First-principles data

| compound | space group | functional | peak center of the strongest Raman line [1/cm] | percentage contribution of the strongest mode to the total integrated Raman intensity | Raman efficiency dS/dΩ of the most intense line [×10⁻⁹ per cm per sr] | Raman efficiency (total) [×10⁻⁹ per cm per sr] | orientationally averaged clamped-ion permittivity |
|---|---|---|---|---|---|---|---|
| Zn3BeSe4 | I-42m | r²SCAN | 111 | 21 | 120 | 560 | 6.18 |
| InSnF3 | Cm | r²SCAN+rVV10 and r²SCAN | 69 | 40 | 1800 | 4400 | 4.31 |
| Sr2ZnP2 | Cmc21 | r²SCAN+rVV10 and r²SCAN | 112 | 31 | 860 | 2700 | 8.26 |
| horváthite-(Y) (NaY(CO3)F2) | - | r²SCAN | 1121 | 17 | 17 | 99 | 2.45 |